Calculated properties

tetragonal Y5Pd4Cu [P4/mmm]
functional: r²SCAN
imaginary part of the interband dielectric function at 3 eV: 5.5
imaginary part of the interband dielectric function at 5 eV: 11

cubic ScZrCuZn [F-43m]
functional: r²SCAN
imaginary part of the interband dielectric function at 0.5 eV: 58
imaginary part of the interband dielectric function at 0.75 eV: 46
imaginary part of the interband dielectric function at 1 eV: 26
imaginary part of the interband dielectric function at 1.25 eV: 20
imaginary part of the interband dielectric function at 1.5 eV: 18
imaginary part of the interband dielectric function at 2 eV: 11

MnN [P63/mmc]
functional: r²SCAN
imaginary part of the interband dielectric function at 0.5 eV: 60
imaginary part of the interband dielectric function at 0.75 eV: 35
imaginary part of the interband dielectric function at 1 eV: 24
imaginary part of the interband dielectric function at 1.25 eV: 18
imaginary part of the interband dielectric function at 1.5 eV: 15
imaginary part of the interband dielectric function at 2 eV: 13

tetragonal Y2RuAu [P4/mmm]
functional: r²SCAN
imaginary part of the interband dielectric function at 3 eV: 11
imaginary part of the interband dielectric function at 5 eV: 7.3

Sc2BiTe [R3m]
functional: r2SCAN+rVV10
imaginary part of the interband dielectric function at 0.5 eV: 12
imaginary part of the interband dielectric function at 0.75 eV: 22
imaginary part of the interband dielectric function at 1 eV: 16
imaginary part of the interband dielectric function at 1.25 eV: 8.9
imaginary part of the interband dielectric function at 1.5 eV: 9.9
imaginary part of the interband dielectric function at 2 eV: 13

orthorhombic Y4AgInO [Cmcm]
functional: r²SCAN
imaginary part of the interband dielectric function at 3 eV: 6.9
imaginary part of the interband dielectric function at 5 eV: 4.8

tetragonal MoNi6Cu [P4/mmm]
functional: r²SCAN
imaginary part of the interband dielectric function at 0.5 eV: 82
imaginary part of the interband dielectric function at 0.75 eV: 89
imaginary part of the interband dielectric function at 1 eV: 72
imaginary part of the interband dielectric function at 1.25 eV: 73
imaginary part of the interband dielectric function at 1.5 eV: 61
imaginary part of the interband dielectric function at 2 eV: 37

tetragonal LaAu4GaAl8 [I4/mmm]
functional: r²SCAN
imaginary part of the interband dielectric function at 3 eV: 15
imaginary part of the interband dielectric function at 5 eV: 6.7